alpha-SrHfSe3 by r²SCAN+rVV10 => magnetization M 0.00 μB/atom
CdZn3(SeH)Se3Cl (P21/m) by HSE06+D3 => magnetization M 0.00 μB/atom
Ni6Mo2Sb2O17 (R32, rhombohedral) by r²SCAN+U+rVV10 (remark: the magnetic order is undecided) => magnetization M 0.00 μB/atom
Fe4Pd7Ga (Pmmm, orthorhombic) by r2SCAN meta-GGA (remark: the magnetic order is undecided) => magnetization M 0.00 μB/atom
Mg3Sc7N9 (Amm2, orthorhombic) by r2SCAN meta-GGA => magnetization M 0.00 μB/atom
Sr18Zn34Al3P35 (P3m1, trigonal) by LAK => magnetization M 0.00 μB/atom
Co8IrPt23 (P4/mmm, tetragonal) by r2SCAN meta-GGA => magnetization M 0.76 μB/atom
YSi (Pnma, orthorhombic) by r2SCAN meta-GGA => magnetization M 0.00 μB/atom
HgZn2BeTe4 (P-4m2, tetragonal) by r²SCAN+rVV10 => magnetization M 0.00 μB/atom
K2Li2Zn3S5 (I-4) by r2SCAN meta-GGA => magnetization M 0.00 μB/atom
Y12ZrPd12Sn11 (Amm2, orthorhombic) by r2SCAN meta-GGA (remark: the magnetic order is undecided) => magnetization M 0.01 μB/atom
CdSiTe3 (C2/m, monoclinic) by r²SCAN+rVV10 => magnetization M 0.00 μB/atom
Ru3Rh (P-3m1, trigonal) by r2SCAN meta-GGA => magnetization M 0.00 μB/atom
zinc blende CdSe (F-43m, cubic) by HSEsol => magnetization M 0.00 μB/atom
ordered Mg0.25Hg0.75S (I-42m, tetragonal) by r2SCAN meta-GGA => magnetization M 0.00 μB/atom
LiCa7Mg16F48 (P1, triclinic) by r2SCAN meta-GGA (remark: the magnetic order is undecided) => magnetization M 0.01 μB/atom
Zn3Ga3O8 (R-3m, rhombohedral) by r2SCAN meta-GGA => magnetization M 0.07 μB/atom
Fe2Co (P4/mmm, tetragonal) by r2SCAN meta-GGA => magnetization M 2.45 μB/atom
LiPb3SiSe4Br3 (P-3, trigonal) by HSE06 hybrid DFT => magnetization M 0.00 μB/atom
NaRhSi (P4/nmm) by r2SCAN meta-GGA => magnetization M 0.00 μB/atom
TiWPd6 (P6_3/mmc, hexagonal) by r2SCAN meta-GGA => magnetization M 0.00 μB/atom
Ba2ZrO4 (Pnma) by r²SCAN+rVV10 => magnetization M 0.00 μB/atom
InZr4N5 (I4/m, tetragonal) by r2SCAN meta-GGA => magnetization M 0.00 μB/atom
BiS2 (C2/m, monoclinic) by vdW-DF-cx => magnetization M 0.00 μB/atom
BaUSiO6 (P4_2/m, tetragonal) by r2SCAN meta-GGA => magnetization M 0.00 μB/atom
Ca2Y2Hf4N7 (P3m1, trigonal) by r2SCAN meta-GGA => magnetization M 0.00 μB/atom
marcasite-type NiSe2 (Pnnm, orthorhombic) by r2SCAN meta-GGA => magnetization M 0.00 μB/atom
orthorhombic CaVO3 by HSE06 hybrid DFT => magnetization M 0.20 μB/atom
LaCuSb2 (P4/nmm, tetragonal) by r2SCAN meta-GGA => magnetization M 0.00 μB/atom
YGa8Al7As16 (I-42m) by HSE06 hybrid DFT => magnetization M 0.00 μB/atom
Y2Be2O5 (C2/c, monoclinic) by r2SCAN meta-GGA => magnetization M 0.00 μB/atom
Hf2RuPb2 (I4/mmm) by r2SCAN meta-GGA => magnetization M 0.00 μB/atom